Calculated properties

* Ga<sub>2</sub>SiO<sub>3</sub> (space group P1), without spin polarization: r²SCAN cell volume per atom 14 Å³ per atom
* In<sub>2</sub>FeCuO<sub>5</sub> (space group P-6m2): r2SCAN+U+rVV10 cell volume per atom 13 Å³ per atom